When Bi2HgSe2Br4 [C2/m] is calculated with r²SCAN, the net moment is 0.0 μB per atom.
When HgAs2O6 [P-31m] is calculated with DD-r²SCANH with spin-orbit coupling, the excess of the least direct gap over the band gap by DD-r2SCANH is 0.86 eV.
When Nb2MoSi2 [P4/mbm] is calculated with PBEsol, fully quasi-harmonic, the mean linear thermal expansion at 300 K in the full quasi-harmonic approximation by PBEsol is 7.2 10⁻⁶/K.
When Li2RhGa [F-43m] is calculated with r²SCAN, the density is 5.91 g/cm³, the energy above competing phases is -45 meV/atom, the cohesive energy is 3.35 eV/atom and the states at Fermi level is 0.31 per eV per atom.
We ran r²SCAN+rVV10 on H5O2F [C2] and found that its volume is 8 Å³ per atom.
When CaCuO3 [Pm-3m] is calculated with PBEsol, the net moment is 0.0 μB per atom.
When NaCaNi2O4 [P2/m] is calculated with r²SCAN (remark: the magnetic order is undecided), the largest atomic moment is 1.51 μB, the magnetisation is 0.42 T, the size of the spin polarisation at Fermi level is 100 % and the lead of parallel spins over the best other order is 4 meV per magnetic atom.
When SrGa2 [P6/mmm] is calculated with r²SCAN, the energy of formation is -0.6 eV per atom.
When YRe2AlC [Cmcm] is calculated with r²SCAN, the width of the hyperbolic range of photon energy is 0.00 eV, the chroma C* is 7, the lightness L* is 76, the redness a* is 4, the yellowness b* is 5 and the least plasma energy over polarisations is 3.17 eV.
We ran Boltzmann equation in PET-MAD, on a structure that the potential relaxed and DFT didn't on LuSF [P4/nmm] (temperature: 300) and found that its mean lattice thermal conductivity at 300 K by the Boltzmann equation in a learned potential is 4.68 W/(m K), its lattice thermal conductivity in its best direction at 300 K by the Boltzmann equation in a learned potential is 5.28 W/(m K), its lattice thermal conductivity in its worst direction at 300 K by the Boltzmann equation in a learned potential is 3.49 W/(m K), its ratio of the best direction's lattice thermal conductivity to the worst's at 300 K by the Boltzmann equation in a learned potential is 1.51, its mean lattice thermal conductivity with one isotope of each element at 300 K by the Boltzmann equation in a learned potential is 4.69 W/(m K) and its mean width of the phonons, as a share of their frequency, at 300 K by the Boltzmann equation in a learned potential is 2.8 %.
We ran r²SCAN+rVV10 on Y3CdN [Pm-3m] and found that its energy of formation is -1.0 eV per atom.
When Ba2TiGeO6 [Fm-3m] is calculated with HSE06, the calculated least direct gap is 4.14 eV.
We ran an independent-particle absorption spectrum (r²SCAN+rVV10, shifted to HSE06's gap) on KGa2I3Br4 [P1] (gap: HSE06, wavelength: 589, thickness: 500) and found that its calculated height of the onset of absorption above the band gap is 0.11 eV, its refractive index at 589 nm is 1.98 and its birefringence at 589 nm is 0.078.
We ran r²SCAN+rVV10 on KCd4V3O12 [C2/c] and found that its energy of formation is -2.1 eV per atom.
When KAcO2 [R-3m] is calculated with r²SCAN+rVV10, the net moment is 0.0 μB per atom.
We ran HSE06 on ordered Na0.5Li1.5S [P21/m] and found that its calculated band gap is 4.7 eV.
We ran r²SCAN on RbCeNi2As2 [P-3m1] and found that its net moment is 0.0 μB per atom.
We ran r²SCAN+rVV10 on AcGaO [I41/amd] and found that its ratio of the second-greatest to the greatest of the three principal plasma energies is 1.
We ran r²SCAN, of the electrons alone, at long wavelengths on Ag5Cu3S4 [R-3m] and found that its refractive index is 3.038 and its birefringence is 0.202.
We ran r²SCAN+rVV10 on Li2TeO3 [P21/c] and found that its calculated band gap is 3.8 eV.
When Y2CoRuGa [Imm2] is calculated with r²SCAN, the energy of formation is -0.4 eV per atom.
When cubic K2LiAlF6 [Fm-3m] is calculated with r²SCAN, the electronic permittivity is 2.03, the lowest optical vibration is 125 cm⁻¹, the highest vibration at Γ, with the longitudinal shift is 653 cm⁻¹ and the polar coupling factor 1/ε∞ − 1/ε0 is 0.348.
We ran HSE06 on LiC2O2 [C2/m] and found that its calculated least direct gap is 4.06 eV.
We ran phonons at Γ and the response to a field (r²SCAN) on Th3P4-type Th3Sb4 (temperature: 600, bands: hse06, carriers: electrons, doping: 19) and found that its static permittivity, as AMSET was given it is 36.6 and its polar phonon's effective energy is 19 meV.
We ran r²SCAN+D4 on pilsenite (Bi4Te3) [R-3m] and found that its net moment is 0.0 μB per atom.
We ran r²SCAN on CdTh(PO4)2 [Pc] and found that its energy of formation is -2.8 eV per atom.
When Ca3SbN [Pm-3m] is calculated with r²SCAN+rVV10, the density is 3.77 g/cm³ and the cohesive energy is 4.18 eV/atom.
We ran r²SCAN on LiLuMgN2 [P2/m] and found that its calculated least direct gap is 2.39 eV.
When BiAsTe2S [P3m1] is calculated with r²SCAN+D4, the energy of formation is -0.1 eV per atom.
We ran r²SCAN+rVV10 on Cs2CdO2 [I4/mmm] and found that its calculated least direct gap is 2.18 eV.
When ThSbTe [P4/nmm] is calculated with r²SCAN+rVV10, the net moment is 0.0 μB per atom.
We ran HSE06 on MgTi2O2(AsO4)2 [P21/c] and found that its calculated band gap is 5.2 eV.